According to r2SCAN+D3(BJ), CrIrTe (Cmcm) (at 2 GPa) has a near-Fermi-level density of states (DOS, window half-width ≈ 0.2 eV) of 0.362 states/eV per atom.

According to PET-OMat-S (machine-learned potential), EuLaMg2 (Fm-3m) has a formation energy from the elements of -0.10 eV per atom.

According to SCAN0, Mg3Nb2S8 (C2/m) has a calculated lowest direct band-gap energy E_dir of 3.641 eV.

At the PBEsol level, NbO8SbSc2 (Cmmm) shows a v_t (polycrystal) of 4.253 km/s and a θ_D from elastic constants of 620.1 K.